At the r2SCAN level, SrNiIn4 in Cmcm shows a plasma energy in r2SCAN of 4.95 eV, a resistivity at 300 K of a square wire 8 nm wide in r2SCAN of 23.5 μΩ cm, a phonon-limited resistivity at 77 K by Ziman's formula in r2SCAN of 3.50 μΩ cm, a Drude lifetime of the electrons at 300 K in r2SCAN of 11.9 fs, a rise of the phonon-limited resistivity with temperature at 300 K in r2SCAN of 0.344 % per K and a ratio of the highest to the lowest resistivity by direction in r2SCAN of 2.44.

According to r2SCAN, La3SiTe2 in Fddd has a plasma energy in r2SCAN of 2.95 eV, a resistivity at 300 K of a square wire 8 nm wide in r2SCAN of 54.6 μΩ cm, a phonon-limited resistivity at 77 K by Ziman's formula in r2SCAN of 6.03 μΩ cm, a Drude lifetime of the electrons at 300 K in r2SCAN of 16.4 fs, a rise of the phonon-limited resistivity with temperature at 300 K of 0.356 % per K and a ratio of the highest to the lowest resistivity by direction in r2SCAN of 1.08.

At the r2SCAN level, Zr2Ge in I4/mcm shows a plasma energy in r2SCAN of 3.73 eV, a resistivity at 300 K of a square wire 8 nm wide in r2SCAN of 17.9 μΩ cm, a phonon-limited resistivity at 77 K by Ziman's formula in r2SCAN of 2.90 μΩ cm, a Drude lifetime of the electrons at 300 K in r2SCAN of 16.5 fs, a rise of the phonon-limited resistivity with temperature at 300 K in r2SCAN of 0.368 % per K and a ratio of the highest to the lowest resistivity by direction in r2SCAN of 2.77.

According to r2SCAN, ScNi2Ga in Fm-3m has a plasma energy in r2SCAN of 5.39 eV, a resistivity at 300 K of a square wire 8 nm wide in r2SCAN of 26.4 μΩ cm, a phonon-limited resistivity at 77 K by Ziman's formula in r2SCAN of 3.79 μΩ cm, a Drude lifetime of the electrons at 300 K in r2SCAN of 8.5 fs, a rise of the phonon-limited resistivity with temperature at 300 K of 0.351 % per K and a ratio of the highest to the lowest resistivity by direction in r2SCAN of 1.00.

According to r2SCAN, La2Pd3Al2 in Cmcm has a plasma energy in r2SCAN of 3.03 eV, a resistivity at 300 K of a square wire 8 nm wide in r2SCAN of 54.2 μΩ cm, a phonon-limited resistivity at 77 K by Ziman's formula in r2SCAN of 9.93 μΩ cm, a Drude lifetime of the electrons at 300 K in r2SCAN of 10.1 fs, a rise of the phonon-limited resistivity with temperature at 300 K of 0.355 % per K and a ratio of the highest to the lowest resistivity by direction in r2SCAN of 1.94.

According to r2SCAN, Ba2Ni5Si4 in C2/m has a plasma energy in r2SCAN of 3.05 eV, a resistivity at 300 K of a square wire 8 nm wide in r2SCAN of 40.9 μΩ cm, a phonon-limited resistivity at 77 K by Ziman's formula in r2SCAN of 14.28 μΩ cm, a Drude lifetime of the electrons at 300 K in r2SCAN of 7.5 fs, a rise of the phonon-limited resistivity with temperature at 300 K in r2SCAN of 0.351 % per K and a ratio of the highest to the lowest resistivity by direction in r2SCAN of 6.51.

According to r2SCAN, Th3SnC in Cmcm has a plasma energy in r2SCAN of 3.04 eV, a resistivity at 300 K of a square wire 8 nm wide in r2SCAN of 48.1 μΩ cm, a phonon-limited resistivity at 77 K by Ziman's formula in r2SCAN of 12.81 μΩ cm, a Drude lifetime of the electrons at 300 K in r2SCAN of 8.2 fs, a rise of the phonon-limited resistivity with temperature at 300 K of 0.354 % per K and a ratio of the highest to the lowest resistivity by direction in r2SCAN of 3.42.

According to the bands' velocities (r2SCAN, with PBEsol's spin-orbit correction), NiAs-type scandium monotelluride has a plasma energy in r2SCAN of 3.12 eV.

According to the bands' velocities (r2SCAN, with PBEsol's spin-orbit correction), MgPd2Pt5 in I4/mmm has a plasma energy in r2SCAN of 4.06 eV.

According to r2SCAN, TmZnGe in P6_3/mmc has a plasma energy in r2SCAN of 2.79 eV, a resistivity at 300 K of a square wire 8 nm wide in r2SCAN of 53.7 μΩ cm, a phonon-limited resistivity at 77 K by Ziman's formula in r2SCAN of 4.64 μΩ cm, a Drude lifetime of the electrons at 300 K in r2SCAN of 23.6 fs, a rise of the phonon-limited resistivity with temperature at 300 K of 0.355 % per K and a ratio of the highest to the lowest resistivity by direction in r2SCAN of 2.21.

According to r2SCAN, SrPd2Ge2 in I4/mmm has a plasma energy in r2SCAN of 5.45 eV, a resistivity at 300 K of a square wire 8 nm wide in r2SCAN of 36.6 μΩ cm, a phonon-limited resistivity at 77 K by Ziman's formula in r2SCAN of 6.59 μΩ cm, a Drude lifetime of the electrons at 300 K in r2SCAN of 5.3 fs, a rise of the phonon-limited resistivity with temperature at 300 K in r2SCAN of 0.345 % per K and a ratio of the highest to the lowest resistivity by direction of 1.37.

According to r2SCAN, Sr3Mg3Hg8 in Immm has a plasma energy in r2SCAN of 3.77 eV, a resistivity at 300 K of a square wire 8 nm wide in r2SCAN of 52.8 μΩ cm, a phonon-limited resistivity at 77 K by Ziman's formula in r2SCAN of 9.81 μΩ cm, a Drude lifetime of the electrons at 300 K in r2SCAN of 7.9 fs, a rise of the phonon-limited resistivity with temperature at 300 K in r2SCAN of 0.341 % per K and a ratio of the highest to the lowest resistivity by direction of 1.50.

According to the bands' velocities (r2SCAN, with PBEsol's spin-orbit correction), LaPt2B2C in I4/mmm has a plasma energy in r2SCAN of 4.33 eV.

At the r2SCAN level, Pr3Mg4Tl4 in Immm shows a plasma energy in r2SCAN of 2.61 eV, a resistivity at 300 K of a square wire 8 nm wide in r2SCAN of 47.8 μΩ cm, a phonon-limited resistivity at 77 K by Ziman's formula in r2SCAN of 8.75 μΩ cm, a Drude lifetime of the electrons at 300 K in r2SCAN of 16.7 fs, a rise of the phonon-limited resistivity with temperature at 300 K in r2SCAN of 0.347 % per K and a ratio of the highest to the lowest resistivity by direction of 2.56.

At the r2SCAN level, Dy5Se7 in C2/m shows a plasma energy in r2SCAN of 2.08 eV, a resistivity at 300 K of a square wire 8 nm wide in r2SCAN of 66.8 μΩ cm, a phonon-limited resistivity at 77 K by Ziman's formula of 16.60 μΩ cm, a Drude lifetime of the electrons at 300 K in r2SCAN of 12.6 fs, a rise of the phonon-limited resistivity with temperature at 300 K in r2SCAN of 0.351 % per K and a ratio of the highest to the lowest resistivity by direction in r2SCAN of 9.08.

At the the bands' velocities (r2SCAN, with PBEsol's spin-orbit correction) level, Ti5GaSb3 in P6_3/mcm shows a plasma energy in r2SCAN of 1.84 eV.

According to the bands' velocities (r2SCAN, with PBEsol's spin-orbit correction), Ba2IrZn in R3m has a plasma energy in r2SCAN of 2.87 eV.

At the r2SCAN level, Hf4GaC2 in Cmcm shows a plasma energy in r2SCAN of 3.70 eV, a resistivity at 300 K of a square wire 8 nm wide in r2SCAN of 29.1 μΩ cm, a phonon-limited resistivity at 77 K by Ziman's formula in r2SCAN of 4.67 μΩ cm, a Drude lifetime of the electrons at 300 K in r2SCAN of 10.7 fs, a rise of the phonon-limited resistivity with temperature at 300 K in r2SCAN of 0.404 % per K and a ratio of the highest to the lowest resistivity by direction in r2SCAN of 2.83.

According to r2SCAN, Nd5Mg in R32 has a plasma energy in r2SCAN of 2.15 eV, a resistivity at 300 K of a square wire 8 nm wide in r2SCAN of 166.7 μΩ cm, a phonon-limited resistivity at 77 K by Ziman's formula in r2SCAN of 42.74 μΩ cm, a Drude lifetime of the electrons at 300 K in r2SCAN of 5.6 fs, a rise of the phonon-limited resistivity with temperature at 300 K in r2SCAN of 0.340 % per K and a ratio of the highest to the lowest resistivity by direction in r2SCAN of 1.52.

At the r2SCAN level, Tm4S3 in R-3m shows a plasma energy in r2SCAN of 2.63 eV, a resistivity at 300 K of a square wire 8 nm wide in r2SCAN of 79.0 μΩ cm, a phonon-limited resistivity at 77 K by Ziman's formula in r2SCAN of 11.83 μΩ cm, a Drude lifetime of the electrons at 300 K of 11.4 fs, a rise of the phonon-limited resistivity with temperature at 300 K in r2SCAN of 0.355 % per K and a ratio of the highest to the lowest resistivity by direction in r2SCAN of 2.21.

At the r2SCAN level, CsCl-type DyCd shows a plasma energy in r2SCAN of 4.32 eV, a resistivity at 300 K of a square wire 8 nm wide in r2SCAN of 49.8 μΩ cm, a phonon-limited resistivity at 77 K by Ziman's formula of 7.73 μΩ cm, a Drude lifetime of the electrons at 300 K in r2SCAN of 7.3 fs, a rise of the phonon-limited resistivity with temperature at 300 K in r2SCAN of 0.342 % per K and a ratio of the highest to the lowest resistivity by direction in r2SCAN of 1.00.

According to the bands' velocities (r2SCAN, with PBEsol's spin-orbit correction), FeB-type hafnium monosilicide in Pnma has a plasma energy in r2SCAN of 2.40 eV.

According to r2SCAN, La3HgO2 in Immm has a plasma energy in r2SCAN of 3.39 eV, a resistivity at 300 K of a square wire 8 nm wide in r2SCAN of 65.7 μΩ cm, a phonon-limited resistivity at 77 K by Ziman's formula in r2SCAN of 10.76 μΩ cm, a Drude lifetime of the electrons at 300 K in r2SCAN of 7.8 fs, a rise of the phonon-limited resistivity with temperature at 300 K in r2SCAN of 0.354 % per K and a ratio of the highest to the lowest resistivity by direction in r2SCAN of 1.35.

At the r2SCAN level, Er3CSe2 in Immm shows a plasma energy in r2SCAN of 3.97 eV, a resistivity at 300 K of a square wire 8 nm wide in r2SCAN of 79.0 μΩ cm, a phonon-limited resistivity at 77 K by Ziman's formula in r2SCAN of 16.72 μΩ cm, a Drude lifetime of the electrons at 300 K of 4.11 fs, a rise of the phonon-limited resistivity with temperature at 300 K in r2SCAN of 0.348 % per K and a ratio of the highest to the lowest resistivity by direction in r2SCAN of 1.78.

At the r2SCAN level, C14 Laves phase Na2Ba in P6_3/mmc shows a plasma energy in r2SCAN of 2.17 eV, a phonon-limited resistivity at 77 K by Ziman's formula of 8.35 μΩ cm, a Drude lifetime of the electrons at 300 K in r2SCAN of 27.7 fs, a rise of the phonon-limited resistivity with temperature at 300 K in r2SCAN of 0.341 % per K, a ratio of the highest to the lowest resistivity by direction in r2SCAN of 1.81 and a phonon-limited resistivity at 300 K along the best direction in r2SCAN of 31.88 μΩ cm.

According to r2SCAN, CaZrSb in P4/nmm has a plasma energy in r2SCAN of 2.65 eV, a resistivity at 300 K of a square wire 8 nm wide in r2SCAN of 41.6 μΩ cm, a phonon-limited resistivity at 77 K by Ziman's formula in r2SCAN of 4.34 μΩ cm, a Drude lifetime of the electrons at 300 K in r2SCAN of 25.5 fs, a rise of the phonon-limited resistivity with temperature at 300 K of 0.360 % per K and a ratio of the highest to the lowest resistivity by direction in r2SCAN of 23.57.

According to r2SCAN, Ca2PtIn8 in P4/mmm has a plasma energy in r2SCAN of 5.18 eV, a resistivity at 300 K of a square wire 8 nm wide in r2SCAN of 33.5 μΩ cm, a phonon-limited resistivity at 77 K by Ziman's formula in r2SCAN of 4.55 μΩ cm, a Drude lifetime of the electrons at 300 K in r2SCAN of 8.6 fs, a rise of the phonon-limited resistivity with temperature at 300 K in r2SCAN of 0.343 % per K and a ratio of the highest to the lowest resistivity by direction in r2SCAN of 1.63.

At the r2SCAN level, Hf2CuGe4 in Cmcm shows a plasma energy in r2SCAN of 3.75 eV, a resistivity at 300 K of a square wire 8 nm wide in r2SCAN of 38.8 μΩ cm, a phonon-limited resistivity at 77 K by Ziman's formula in r2SCAN of 3.92 μΩ cm, a Drude lifetime of the electrons at 300 K in r2SCAN of 13.3 fs, a rise of the phonon-limited resistivity with temperature at 300 K in r2SCAN of 0.364 % per K and a ratio of the highest to the lowest resistivity by direction in r2SCAN of 3.45.

At the r2SCAN level, Nd2NiSb4 in P-4m2 shows a plasma energy in r2SCAN of 3.71 eV, a resistivity at 300 K of a square wire 8 nm wide in r2SCAN of 37.8 μΩ cm, a phonon-limited resistivity at 77 K by Ziman's formula in r2SCAN of 6.21 μΩ cm, a Drude lifetime of the electrons at 300 K in r2SCAN of 10.9 fs, a rise of the phonon-limited resistivity with temperature at 300 K in r2SCAN of 0.349 % per K and a ratio of the highest to the lowest resistivity by direction of 9.90.